Within PBE+D3(BJ), a C atom occupying a Ga lattice site (site 2 of 4) in ordered GaSe<sub>0.25</sub>S<sub>0.75</sub> (space group P3m1, trigonal) (1 out of 16) (remark: doubtful: the moment doesn't fit the electron count, so bands are partly filled on this k-mesh) is found to have a M<sub>tot</sub> per cell of 0.556 μ_B and a largest single-site spin moment (m<sub>max</sub>) of 0.048 μ_B.
Hf3Zr2N5 (space group R-3m) was studied in DFT-LDA (remark: doubtful: it includes the strain energy of another functional's geometry), where its ΔH<sub>f</sub> equals -2.40 eV per atom.